An O atom (neighbours Ga at 1.85 Å (which has 4 O), Ga at 1.91 Å (5 O), Ga at 1.92 Å (4 O)) in amorphous InGaZnO4 of low density (5.24 g/cm³) (defect-free, quenched sample 2) was studied in r²SCAN (remark: not checked against measurements; a learned potential made the glass), where its ΔE_B(O 1s, initial state) with respect to the pristine-film O average equals 0.47 eV.